First-principles data

formula; symmetry; theory; largest site-resolved magnetic moment [Bohr magnetons]; volume magnetization μ0M [T]; min(E_non-FM) − EFM [meV per magnetic atom]
Co1 Ir2 S4; Fd3̄m, cubic; r2SCAN; 2.19; 0.00; -69